Computed values

Mn3Si4Zr2 in P2_1/c
functional: r2SCAN
bulk modulus B: 119 GPa

half-Heusler MnRhSb
functional: r2SCAN
bulk modulus B: 121 GPa

TiCoPt in Cmcm
functional: r2SCAN
bulk modulus B: 190 GPa

CaGa4Sc2 in Immm
functional: r2SCAN
bulk modulus B: 64 GPa

FeGeMg2Rh4 in P4/mmm
functional: r2SCAN
bulk modulus B: 179 GPa

ThSe in Pm-3m
functional: r2SCAN
bulk modulus B: 100 GPa
measured: bulk modulus = 149 GPa (8-coordinate, high-pressure phase)

Al2Au2SSe3 in C2
functional: r2SCAN
bulk modulus B: 33 GPa

HfS4Ti in C2/m
functional: r2SCAN+rVV10
bulk modulus B: 40 GPa